Calculated properties

With PBEsol, we obtain for a Se_Te center (5-fold site) in La4 Te7 (No. 35) (1 out of 21) an electronic DOS in a window of about ±0.4 eV centered on the Fermi energy of 0.159 states/eV per atom.
Calculations on a Na_In center in In1 P1 (1 out of 16) with HSE06 yield a theoretical largest energy gap near the Fermi level of 1.251 eV and a theoretical gap between the highest occupied and lowest unoccupied levels of 0.000 eV. Experimentally, undoped In1 P1 (zincblende, F-43m) has a band gap of 1.34 eV (300 K, direct).